{"compound": "hexagonal tungsten carbide", "space_group": "No. 187", "system": "+2.4% uniaxial strain along [0001], other dimensions held", "method": "PBEsol", "DOS within ~0.2 eV of E_F [states/eV per atom]": 0.136, "elastic strain energy [meV atom⁻¹]": 17.23, "uniaxial stress (tension positive) [GPa]": 21.92}
{"compound": "NbWTi2Si4", "space_group": "No. 25", "method": "BEEF-vdW", "DOS within ~0.2 eV of E_F [states/eV per atom]": 0.540}
{"compound": "rutile VO2", "space_group": "P42/mnm", "system": "+0.75% biaxial strain in the (110) plane", "method": "r2SCAN", "DOS within ~0.2 eV of E_F [states/eV per atom]": 0.468, "spin polarization near the Fermi level [%]": 100, "maximum site-projected spin moment [μ_B]": 0.981, "elastic strain energy [meV atom⁻¹]": 2.108, "average in-plane stress (σ_xx + σ_yy)/2 (tensile > 0) [GPa]": 4.471}
{"compound": "Ta3Sn", "space_group": "No. 63", "method": "vdW-DF-C09", "DOS within ~0.2 eV of E_F [states/eV per atom]": 0.852}
{"compound": "AlB2-type calcium disilicide", "system": "at 10 GPa", "method": "LDA", "DOS within ~0.2 eV of E_F [states/eV per atom]": 0.438, "mean Fermi velocity ⟨v_F⟩ [10⁵ m/s]": 6.128}
{"compound": "B2 RhAl", "space_group": "Pm-3m", "system": "-3% biaxial strain in the (110) plane, other dimensions held", "method": "rev-vdW-DF2", "DOS within ~0.2 eV of E_F [states/eV per atom]": 0.276, "mean Fermi velocity ⟨v_F⟩ [10⁵ m/s]": 5.540, "elastic strain energy [meV atom⁻¹]": 38.74, "average in-plane stress (σ_xx + σ_yy)/2 (tensile > 0) [GPa]": -16.71}
{"compound": "CaRhN", "space_group": "P42/mmc", "method": "HISS", "DOS within ~0.2 eV of E_F [states/eV per atom]": 0.264, "modulus of rigidity (Hill average) [GPa]": 57.32, "Young's modulus E in the Hill approximation [GPa]": 147.2, "C11 [GPa]": 403.7, "C12 [GPa]": 57.92, "C13 [GPa]": 63.18}
{"compound": "AuCu I", "system": "-1% uniaxial strain along [100]", "method": "PBEsol", "DOS within ~0.2 eV of E_F [states/eV per atom]": 0.266, "mean Fermi velocity ⟨v_F⟩ [10⁵ m/s]": 9.887, "elastic strain energy [meV atom⁻¹]": 0.666, "uniaxial stress (tension positive) [GPa]": -1.663}
{"compound": "LuZrZn6", "space_group": "No. 187", "method": "LDA", "DOS within ~0.2 eV of E_F [states/eV per atom]": 0.416}
{"compound": "SnGe", "space_group": "No. 51", "system": "at 2 GPa", "method": "WC", "DOS within ~0.2 eV of E_F [states/eV per atom]": 0.089}
{"compound": "GeTe (germanium telluride)", "space_group": "No. 63", "method": "rVV10", "DOS within ~0.2 eV of E_F [states/eV per atom]": 0.285, "mean Fermi velocity ⟨v_F⟩ [10⁵ m/s]": 4.387}
{"compound": "ScPd5Si", "space_group": "No. 123", "method": "LDA", "DOS within ~0.2 eV of E_F [states/eV per atom]": 0.179}
{"compound": "NbRuPtCu", "space_group": "No. 47", "method": "PBEsol", "DOS within ~0.2 eV of E_F [states/eV per atom]": 0.252, "mean Fermi velocity ⟨v_F⟩ [10⁵ m/s]": 4.868, "modulus of rigidity (Hill average) [GPa]": 113.0, "Young's modulus E in the Hill approximation [GPa]": 295.3, "VRH Poisson's ratio": 0.307, "longitudinal wave speed c_L in a polycrystal [km s⁻¹]": 5.530}
{"compound": "VRu2Cd", "space_group": "No. 225", "system": "at 10 GPa", "method": "SCAN+rVV10", "DOS within ~0.2 eV of E_F [states/eV per atom]": 0.941, "mean Fermi velocity ⟨v_F⟩ [10⁵ m/s]": 2.904}
{"compound": "TaNiSi", "space_group": "No. 216", "system": "+2% biaxial strain in the (001) plane, other dimensions held", "method": "HSE06", "DOS within ~0.2 eV of E_F [states/eV per atom]": 0.509, "mean Fermi velocity ⟨v_F⟩ [10⁵ m/s]": 5.105, "elastic strain energy [meV atom⁻¹]": 15.72, "average in-plane stress (σ_xx + σ_yy)/2 (tensile > 0) [GPa]": 8.186}
{"compound": "Rh3CuAl2", "space_group": "No. 123", "method": "HSE06", "DOS within ~0.2 eV of E_F [states/eV per atom]": 0.315}